First-principles data

Formula, Space group, System, Method, "Distance from the Si atom to its nearest neighbour, Zr (charge -2) [Å]", Displacement of the Si atom from the lattice site (charge -2) [Å]
orthorhombic zirconium dioxide (ZrO2), Pca2_1, "Si(O) defect, at the 4a Wyckoff position with 3 Zr + 1 O neighbours, average distance 2.23 Å", HSE06, 2.42, 0.83